{"formula": "zinc-blende GaP", "sg": "F-43m", "case": "N on P's site next to interstitial H, charge +1, atom: Ga with 1 N at 2.06 Å and 3 P at 2.35 to 2.40 Å, 2.1 Å from the defect", "xc": "DFT-r2SCAN", "ground-state Bader charge of Ga [e]": 0.97, "Δq_Bader(Ga) relative to the pristine bulk [e]": 0.17}
{"formula": "Nb2N", "sg": "P-31m, No. 162", "case": "vacancy-mediated Ga diffusion, on the Nb sublattice, in a pair with one Nb vacancy", "xc": "DFT-r2SCAN", "gallium Bader net charge in the minimum-energy state [e]": -0.01, "m_Ga, lowest-energy state [μ_B]": 0, "ΔV_rel (ground state) [Å³]": -1.9, "closest Ga-N contact in the lowest-energy structure [Å]": 2.02, "closest Ga-Nb contact in the lowest-energy structure [Å]": 2.60}
{"formula": "HfC", "sg": "Fm-3m, No. 225", "case": "Ga(i) diffusion", "xc": "DFT-r2SCAN", "gallium Bader net charge in the minimum-energy state [e]": 0.72, "m_Ga, lowest-energy state [μ_B]": 0, "ΔV_rel (ground state) [Å³]": 19.4, "closest Ga-C contact in the lowest-energy structure [Å]": 2.01, "closest Ga-Hf contact in the lowest-energy structure [Å]": 2.36}
{"formula": "beta-Ga2O3", "case": "Zn(Ga)-C(O), charge state +3, O site with 3 Ga neighbours at 1.84–1.94 Å and Ga site with 4 O neighbours at 1.84–1.87 Å", "xc": "DFT-r2SCAN", "QTAIM charge of a single Ga atom 3.2 Å away from the defect centre [e]": 1.85, "QTAIM charge of a single O atom 3.3 Å away from the defect centre [e]": -1.28, "QTAIM charge of a single Ga atom 3.3 Å away from the defect centre [e]": 1.97, "QTAIM charge of a single O atom 3.5 Å away from the defect centre [e]": -1.30, "QTAIM charge of a single Ga atom 3.8 Å away from the defect centre [e]": 1.98, "average partial charge from Bader analysis of 2 oxygen atoms 3.9 Å away from the defect center [e]": -1.29}
{"formula": "Ga on W's site in amorphous Ni55W45", "case": "mean over sites", "xc": "DFT-r2SCAN", "remark": "a learned potential made the glass", "QB(Ga) [e]": 0.07, "VB(Ga) [Å³]": 12.7, "Ga magmom [μ_B]": 0, "first-neighbour distance of the Ga atom [Å]": 2.39}
{"formula": "bare, unpassivated (110) GaAs", "case": "surface Ga atom (bonded to 2 As, and to O of the adsorbate; 0.6 Å below the adsorbate-free surface's top heavy atom) beside adsorbed atomic O, coverage 0.74 × 10¹⁴ cm⁻²", "xc": "r2SCAN on r2SCAN+rVV10 geometries", "remark": "a bond of the surface opens", "ground-state Bader charge of Ga [e]": 1.00, "net Bader charge of the core-ionized gallium atom, core-hole charge included [e]": 1.03}
{"formula": "wurtzite GaN", "sg": "P63mc", "case": "Sc on Ga's site next to interstitial F, charge -1", "xc": "DFT-r2SCAN", "QTAIM charge of a single Ga atom 3.5 Å away from the defect centre [e]": 1.61, "QTAIM charge of a single N atom 3.7 Å away from the defect centre [e]": -1.63, "QTAIM charge of a single Ga atom 4.1 Å away from the defect centre [e]": 1.60}
{"formula": "AuAl2", "sg": "Fm-3m, No. 225", "case": "Ga(Al) defect", "xc": "DFT-r2SCAN", "net Bader charge of gallium [e]": 0.46, "μ(Ga) [μ_B]": 0, "relaxation volume [Å³]": 0.5, "shortest Ga-Au interatomic distance [Å]": 2.63, "shortest Ga-Al interatomic distance [Å]": 3.01}
{"formula": "CdSe", "sg": "P63mc, No. 186", "case": "Ga substituting for Cd at the I2 intrinsic stacking fault on (0001), net charge +1 e", "xc": "r2SCAN (VASP)", "Bader charge of Ga at the site nearest the fault plane [e]": 1.1, "closest gallium–selenium contact at the position nearest the plane of the fault [Å]": 2.454, "off-center displacement of Ga at the site closest to the fault plane [Å]": 0.00, "Bader charge on Ga in the bulk-like region far from the fault [e]": 1.1, "d_min(Ga–Se) far from the fault [Å]": 2.454, "off-center displacement of Ga far from the fault [Å]": 0.00}
{"formula": "Mo3Si", "sg": "Pm-3n, No. 223", "case": "Ga(i) defect", "xc": "DFT-r2SCAN", "net Bader charge of gallium [e]": -0.74, "μ(Ga) [μ_B]": 0, "relaxation volume [Å³]": 21.1, "shortest Ga-Si interatomic distance [Å]": 2.12, "shortest Ga-Mo interatomic distance [Å]": 2.43}